{"formula": "CeNiAs", "sg": "P6₃/mmc", "case": "(112̄0)-oriented surface, 4.0 Å thick layer", "xc": "PBEsol", "remark": "doubtful", "density of states within about 0.2 eV of the Fermi energy [states/eV per atom]": 2.042, "spin polarisation near the Fermi level [%]": 90.93}